Calculated properties

AlN, O atom occupying a N lattice site (O_N), charge state -1; DFT (r2SCAN) (remark: such values missed their lab check, which had only other elements); Al 2p XPS binding energy shift from the pristine host (initial-state approximation, one atom 1.7 Å away from the defect center): -0.44 eV; initial-state Al 2p BE shift vs. the perfect crystal (avg. of 2 atoms, 1.8 Å from defect center): -0.24 eV; aluminum 2p initial-state core-level shift (CLS) in binding energy with respect to the pristine crystal, for the one atom with the lower value among 2 inequivalent types 2.8 Å from the center of the defect: -0.98 eV; mean Al 2p BE shift vs. defect-free bulk in the initial-state approximation (2 atoms 2.8 Å from the defect centre, higher-valued of 2 groups at this distance): -0.38 eV; Al 2p XPS binding energy shift from the pristine host (initial-state approximation, one atom 3.0 Å away from the defect center): -0.46 eV; Al 2p XPS binding energy shift from the pristine host (initial-state approximation, one atom 4.4 Å away from the defect center): -0.56 eV